With SCAN, we obtain for CdCu2Sr (R-3m) a formation energy per atom of -0.12 eV atom⁻¹.